{"compound": "Rh(111) surface step CH3CH(CH3)OH(a) → CH3CH(CH2)OH(a) + H(a) (1.9 MeCp/nm² preadsorbed)", "system": "slab cell with a surface area of 1.57 nm²", "method": "optB88-vdW//rev-vdW-DF2", "remark": "the same calculation in rev-vdW-DF2 missed its lab check on clean surfaces' barriers; it binds differently on the clean surface; the clean surface's cell may differ in width", "energy of the transition state less that on the clean surface, both relative to the gas [eV]": 0.12}
{"compound": "Ir(111) surface step CH3CH2OH(a) → CH2CH2OH(a) + H(a) (1.9 MeCp/nm² preadsorbed)", "system": "slab cell with a surface area of 1.61 nm²", "method": "RPBE//rev-vdW-DF2", "remark": "it binds differently on the clean surface; the clean surface's cell may differ in width", "energy of the transition state less that on the clean surface, both relative to the gas [eV]": 0.60}
{"compound": "the reaction Ru(Me-amd)2(CO)2* → Ru(Me-amd)2(CO)* + CO* on Al-terminated RuAl(100) precovered with 14.9 Al per nm²", "system": "1.61 nm² cell, Me-amd: N,N'-dimethylacetamidinate", "method": "r²SCAN+rVV10//rev-vdW-DF2", "remark": "the same calculation in rev-vdW-DF2 missed its lab check on clean surfaces' barriers; the saddle has no imaginary mode on a rigid slab; the surface itself rearranges; the layer is metastable; an earlier saddle may be higher; it binds differently on the clean surface", "energy of the transition state less that on the clean surface, both relative to the gas [eV]": -0.20}
{"compound": "reaction Ru(C2H5)Cp(CO)2* → Ru(C2H5)(CO)2* + (Cp)* on Ru(10-15) precovered with 4.1 C2H5 per nm²", "system": "slab cell with a surface area of 1.69 nm²", "method": "r²SCAN+rVV10//rev-vdW-DF2", "remark": "the same calculation in rev-vdW-DF2 missed its lab check on clean surfaces' barriers; the barrier may be far too high, as the path may not begin at the reactant's lowest pose; the saddle has no imaginary mode on a rigid slab; DFT didn't follow the whole path; it binds differently on the clean surface; the clean surface's value is doubtful", "energy of the transition state less that on the clean surface, both relative to the gas [eV]": 2.02}
{"compound": "reaction Cu(acac)2* → Cu(acac)* + acac* on Al-terminated θ-CuAl2(001) precovered with 1.6 acac per nm²", "system": "1.83 nm² cell, acac: acetylacetonate", "method": "optB88-vdW//rev-vdW-DF2", "remark": "the same calculation in rev-vdW-DF2 missed its lab check on clean surfaces' barriers; the saddle has no imaginary mode on a rigid slab; the surface itself rearranges; the layer rearranges into a higher form than its reference, and a lower one may exist; the saddle is mainly another motion than the bond's breaking; the clean surface's value is doubtful", "energy of the transition state less that on the clean surface, both relative to the gas [eV]": 0.14}
{"compound": "reaction Ti(CH3)Cl3* → Ti(CH2)Cl3* + H* on Al-terminated γ-TiAl(110) precovered with 6.6 C2H5 per nm²", "system": "slab cell with a surface area of 1.37 nm²", "method": "rev-vdW-DF2", "remark": "this method missed its lab check on clean surfaces' barriers; the surface itself rearranges; the layer rearranges into a higher form than its reference, and a lower one may exist; may include a further rebuilding of the surface; it binds differently on the clean surface", "energy of the transition state less that on the clean surface, both relative to the gas [eV]": 3.23}
{"compound": "reaction Ni(tmeda)Cl2* → Ni(tmeda)Cl* + Cl* on Ni/Si-terminated NiSi(111) precovered with 5.2 Cl per nm²", "system": "1.54 nm² cell, tmeda: tetramethylethylenediamine", "method": "rev-vdW-DF2", "remark": "this method missed its lab check on clean surfaces' barriers; the layer rearranges into a higher form than its reference, and a lower one may exist; the search may have missed a lower arrangement of the layer; it binds differently on the clean surface", "energy of the transition state less that on the clean surface, both relative to the gas [eV]": 0.95}
{"compound": "the reaction SiH3Cl* → SiH3* + Cl* on Si-terminated Mo3Si(110) precovered with 8.9 Si per nm²", "system": "1.35 nm² cell", "method": "RPBE//rev-vdW-DF2", "remark": "it binds differently on the clean surface", "energy of the transition state less that on the clean surface, both relative to the gas [eV]": 1.39}
{"compound": "surface reaction Si3H8_ad → SiH3SiH2SiH2_ad + H_ad on Si-terminated MoSi2(112) (tetragonal phase) in the presence of 6.5 coadsorbed Br per nm²", "system": "slab cell with a surface area of 1.24 nm²", "method": "r²SCAN+rVV10//rev-vdW-DF2", "remark": "the same calculation in rev-vdW-DF2 missed its lab check on clean surfaces' barriers; the layer has a lower arrangement that the search missed; the surface itself rearranges; the layer rearranges into a higher form than its reference, and a lower one may exist; it binds differently on the clean surface", "energy of the transition state less that on the clean surface, both relative to the gas [eV]": 0.82}
{"compound": "SiH2Cl2* → SiHCl2* + H* step on CoSi2(111) with Si termination and 3.4 EtCp per nm² preadsorbed", "system": "slab cell with a surface area of 1.49 nm²", "method": "rev-vdW-DF2", "remark": "this method missed its lab check on clean surfaces' barriers; the layer has a lower arrangement that the search missed; the barrier may be too high, as the path starts above the reactants' lowest state; DFT didn't follow the whole path; the clean surface's cell may differ in width; the clean surface's value is doubtful", "energy of the transition state less that on the clean surface, both relative to the gas [eV]": 0.63}
{"compound": "the reaction SiH3Cl* → SiH2Cl* + H* on Si-terminated IrSi(011) (axes b < a < c) precovered with 10.2 F per nm²", "system": "1.57 nm² cell", "method": "optB88-vdW//rev-vdW-DF2", "remark": "the same calculation in rev-vdW-DF2 missed its lab check on clean surfaces' barriers; the layer has a lower arrangement that the search missed; the saddle has no imaginary mode on a rigid slab; the surface itself rearranges; counts from the reactant's rearranged layer; the top may be too high, as its layer is in a higher form than the reactant's; the search may have missed a lower arrangement of the layer; may include a further rebuilding of the surface; DFT didn't follow the whole path; the clean surface's value is doubtful", "energy of the transition state less that on the clean surface, both relative to the gas [eV]": 0.22}
{"compound": "the reaction SiH4* → SiH3* + H* on Si-terminated TaSi2(10-12) precovered with 7.9 CH3 per nm²", "system": "1.53 nm² cell", "method": "optB88-vdW//rev-vdW-DF2", "remark": "the same calculation in rev-vdW-DF2 missed its lab check on clean surfaces' barriers; the layer has a lower arrangement that the search missed; the surface itself rearranges; the layer rearranges into a higher form than its reference, and a lower one may exist", "energy of the transition state less that on the clean surface, both relative to the gas [eV]": 0.12}
{"compound": "AlCl3(ad) → AlCl2(ad) + Cl(ad) on Al/Rh-terminated RhAl(110) precovered with 15.8 × 10¹⁴ Rh atoms/cm²", "system": "slab cell with a surface area of 1.01 nm²", "method": "rev-vdW-DF2", "remark": "this method missed its lab check on clean surfaces' barriers; the clean surface's value is doubtful", "energy of the transition state less that on the clean surface, both relative to the gas [eV]": -0.36}
{"compound": "aluminum-assisted abstraction MoO2Br2* + Al* → MoO2Br* + AlBr* on Mo(110) precovered with 14.3 Al per nm²", "system": "slab cell with a surface area of 1.12 nm²", "method": "rev-vdW-DF2", "remark": "this method missed its lab check on clean surfaces' barriers", "energy of the transition state less that on the clean surface, both relative to the gas [eV]": 1.83}
{"compound": "Si2H6* → SiH3SiH2* + H* on CoSi(100) (Co/Si-terminated) with 2.6 nm⁻² of preadsorbed acetylacetonate", "system": "1.56 nm² cell, acac: acetylacetonate", "method": "RPBE//rev-vdW-DF2", "remark": "the clean surface's cell may differ in width", "energy of the transition state less that on the clean surface, both relative to the gas [eV]": 1.42}
{"compound": "elementary step SiHCl3* → Cl* + SiHCl2* on an Si-terminated MnP-type RhSi(011) slab (lattice setting b < a < c) carrying 12.6 preadsorbed Si per nm²", "system": "slab cell with a surface area of 1.58 nm²", "method": "r²SCAN+rVV10//rev-vdW-DF2", "remark": "the same calculation in rev-vdW-DF2 missed its lab check on clean surfaces' barriers; the search may have missed a lower arrangement of the layer; the clean surface's value is doubtful; the saddle is mainly another motion than the bond's breaking; it binds differently on the clean surface", "energy of the transition state less that on the clean surface, both relative to the gas [eV]": 0.40}